Calculated properties

compound & space group & method & remark & E_mix (ref. Mg3CdF8 and Mg3CdH8, both Cmmm) [meV per atom] \\
\hline
monoclinic Cd1 F6 H2 Mg3 & C2/m & DFT-PBE & doubtful: it includes the strain energy of another functional's geometry & -30.97 \\